Simulation summary

According to r2SCAN+rVV10, a surface Si atom (bonded to 3 Si, and to P of the adsorbate; 0.5 Å below the adsorbate-free surface's top heavy atom) beside intact adsorbed PCl3 on p(2×2) asymmetric-dimer reconstruction of clean Si(100) (adsorption density 0.85 nm⁻²) (remark: at best metastable, as a reacted form is lower) has a smallest bond length d(Si–Si) of 2.38 Å, a maximum Si–Si bond length of 2.40 Å and a r(Si_surf–P_ads) of 2.30 Å.